compound  space group  functional  computed E$_{g}$ (direct) [eV]
ordered In$_{0.75}$Ga$_{0.125}$Al$_{0.125}$N  P3m1  HSE06@PBE  1.304